Simulation summary

Crystal & Symmetry & Theory & Remark & Result \\
\hline
MnWCl5 & P-6 & r²SCAN+U & - & magnetic moment 1.14 μB per atom \\
MnOF2·2H2O & C2/m & r²SCAN+rVV10 & - & calculated least direct gap 1.71 eV \\
B2Se2S & Cmcm & vdW-DF3-opt2 & - & volume 19.8 Å³ per atom \\
RaMg2Bi2 & P-3m1 & r²SCAN+rVV10 & - & calculated band gap 0.83 eV \\
2H-LiTaSe2 & P63/mmc & r²SCAN & - & formation energy -1.15 eV per atom \\
ordered NaLaSn0.5Ge0.5 & Pmm2 & r²SCAN & - & volume 28.7 Å³ per atom \\
Bi2MnO3F3 & P-1 & r²SCAN+rVV10 & the magnetic order is undecided & largest atomic moment 3.41 μB; magnetisation 0.39 T; lead of parallel spins over the best other order 0.0 meV per magnetic atom \\
MnBe2P2 & P-3m1 & r²SCAN+rVV10 & - & volume 13.8 Å³ per atom \\